Computed values

At the r2SCAN level, Li at the Ga position (site 3 of 3) in Y4ZnGa3 (space group Pmm2) (1 in 12) shows a lattice constant a of 4.160 Å, a lattice constant b of 4.206 Å, a lattice constant c of 10.98 Å, a mean distance from the doped site to its 2 nearest neighbours of 2.610 Å and a change in volume per atom of 0.411 %. According to r2SCAN, CaInGe (space group P63/mmc) has a lattice constant a of 4.460 Å and a lattice constant c of 17.64 Å.